First-principles data

Q: What does LDA on r²SCAN+rVV10 geometries give for a suspended 5-cation-layer-thick membrane cut parallel to the (110) plane of polar orthorhombic HfO2 (Pmn2_1) (1 adsorbed HF per face per 47 Å² surface unit cell, indices based on a 3.4 × 5.1 × 3.8 Å unit cell) (remark: not checked against measurements; sensitive to the arrangement of H)?
A: The magnitude of the difference between its faces' vacuum levels is 0.00 eV.

Q: What does r²SCAN+rVV10 give for a free-standing (010) film of 6 cation layers cut from monoclinic (P21/c) ZrO2 (with 2 × (O replaced by NH) on each face per 27 Å² cell) (remark: not checked against measurements; sensitive to the arrangement of H)?
A: The magnitude of the difference between its faces' vacuum levels is 0.00 eV and the change in ionisation energy from the bare film (from the bulk band edge, mean of both faces) is -2.13 eV.